Computed values

Sr2RaS3 in P-3m1 by r2SCAN+rVV10 → m_h (∥ ab) 1.0 mₑ, hole effective mass along [001] 1.0 mₑ
Rb2SiAs2 in Ibam by r2SCAN+rVV10 → hole effective mass along [001] 0.44 mₑ, m_h* (∥ b) 1.6 mₑ, hole effective mass along the a axis 2.7 mₑ
PuSrBaN3 in C2/c by r2SCAN → m_h* (∥ b) 2.4 mₑ, effective mass of holes at 13° to the ab-plane normal 3.3 mₑ, hole effective mass at 13 degrees from the crystallographic a direction 11 mₑ
Na2NiZr(P2O7)2 in P1 by r2SCAN+U → m_h* (6° from b) 7.8 mₑ, hole mass m_h at 27 degrees from [101] 49 mₑ
SnMg3Br8 in R-3m by r2SCAN+rVV10 → m_h (∥ ab) 0.96 mₑ, hole effective mass along [001] 4.5 mₑ
BaFe2O4 in P6322 by r2SCAN+U → m_h (∥ ab) 3.6 mₑ, hole effective mass along [001] 21 mₑ
Ba5Nb2O11 in C2/c by r2SCAN → m_h* (∥ b) 2.6 mₑ, hole effective mass along the a axis 3.0 mₑ
YErO2Te in P2_1/m by r2SCAN → m_h* (∥ b) 0.21 mₑ, m_h* (8° from c) 1.9 mₑ, hole effective mass at 8° from the normal to the bc plane 12 mₑ
BeCdSe2 in P-4m2 by r2SCAN → m_h (∥ ab) 0.60 mₑ, hole effective mass along [001] 0.75 mₑ
Zr2RuPtSb2 in I-42d by r2SCAN → m_h (∥ ab) 0.91 mₑ, hole effective mass along [001] 1.4 mₑ
NiPSe3 in R-3 by r2SCAN+rVV10 → m_h (∥ ab) 2.0 mₑ, hole effective mass along [001] 2.6 mₑ
V2Ga2O7 in C2/c by r2SCAN+U → hole effective mass along the a axis 2.6 mₑ, m_h* (⊥ ab plane) 4.4 mₑ, m_h* (∥ b) 8.9 mₑ
C9H7I2Mo in P-1 by r2SCAN+rVV10 → hole effective mass at 9 degrees from the crystallographic a direction 2.7 mₑ, effective mass of holes at 17° to the ab-plane normal 6.8 mₑ
CdGe5Br12 in C2/m by r2SCAN+rVV10 → m_h* (⊥ ab plane) 1.6 mₑ, hole effective mass along the a axis 2.6 mₑ, m_h* (∥ b) 2.7 mₑ
NaLi2IrCl6 in R3 by r2SCAN → m_h (∥ ab) 3.5 mₑ, hole effective mass along [001] 2.6 mₑ
C2H10F7N2Ta in C2/c by r2SCAN+rVV10 → hole mass m_h at 9 degrees from [101] 7.1 mₑ, m_h* (∥ b) 16 mₑ, hole mass m_h at 19 degrees from [10−1] 23 mₑ